Q: What does HSE06 give for an O vacancy (V_O) near the interface in Al-doped HfO2 on SiO2 on Si(001) (0.2 Å into the amorphous HfO2 from interface 3, the second interface of SiO2 with HfO2, total charge +1, reaction: H in the O vacancy → the vacancy + H on a nearby anion) (remark: one path at one site in one model; an end point may not be fully relaxed; the path dips below its end; the products have a lower arrangement; not checked against measurements)?
A: The reaction energy (final less initial state) is 1.63 eV.

Task: estimate the r2SCAN+rVV10 result for an intact Al–O bond close to the Al2O3/InAs(001) interface with In termination (2.4 Å into the amorphous Al2O3 from interface 1, the upper cation-terminated (001) face of InAs against Al2O3, total charge 0, reaction: among the atoms of Al-O + H2, a step that breaks O-Al, O-Al, Al-O, Al-O, Al-O, Al-O and H-H and forms In-H, Al-O, Al-O, O-Al and O-H) (remark: one path at one site in one model; not checked against measurements).
Answer: reaction energy (final less initial state) 0.15 eV

Task: estimate the r2SCAN+rVV10 result for the arsenic dangling bond with two Ga back-bond neighbors near the interface between Al2O3 and As-terminated GaAs(001) (0.7 Å into the GaAs from interface 1, the upper As-terminated (001) face of GaAs against Al2O3, total charge 0, reaction: among the atoms of As• + NH3, a step that breaks As-As, Al-N and N-H and forms As-N, As-H and Al-N) (remark: one path at one site in one model; not checked against measurements).
Answer: reaction energy (final less initial state) 0.77 eV

Task: estimate the r²SCAN result for an O dangling bond (backed by one Si) near the interface of SiO2 on the polar faces of 4H-SiC (3.3 Å into the amorphous SiO2 from interface 1, the Si face, (0001), of 4H-SiC against SiO2, total charge +1, reaction: among the atoms of O-H + H on an anion, a step that breaks Si-C, O-H and O-H and forms C-H and O-H) (remark: one path at one site in one model; an end point may not be fully relaxed; the path dips below its end; the same calculation in HSE06 missed its lab check).
Answer: reaction energy (final less initial state) -1.07 eV

Q: What does HISS give for a near-interface Hf-O bond (regular, non-defective) in the HfO2/Ge(001) stack (1.8 Å into the amorphous HfO2 from interface 1, the upper (001) face of Ge against HfO2, total charge 0, reaction: Hf-O + H2 → Hf-H + H-O) (remark: one path at one site in one model; an end point may not be fully relaxed; not checked against measurements)?
A: The reaction energy (final less initial state) is 1.13 eV.

Q: What does HISS give for a near-interface As dangling-bond trap with Al, Ga and In back bonds (one of each) for Al2O3 on As-terminated In0.5Ga0.5As(001) (1.1 Å into the In0.5Ga0.5As from interface 1, the upper As-terminated (001) face of In0.5Ga0.5As against Al2O3, total charge 0, reaction: As-H + H2O → As-OH + H2) (remark: one path at one site in one model; an end point may not be fully relaxed; may include a change elsewhere in the stack; the path dips below its end; not checked against measurements)?
A: The reaction energy (final less initial state) is 1.31 eV.

Q: What does HSE06 give for a Ge dangling bond (backed by three Ge) near the interface of GeO2 on Ge(001) (0.9 Å into the Ge from interface 1, total charge 0, reaction: Ge-H + NH3 → Ge-NH2 + H2) (remark: one path at one site in one model; an end point may not be fully relaxed; not checked against measurements)?
A: The reaction energy (final less initial state) is 0.21 eV.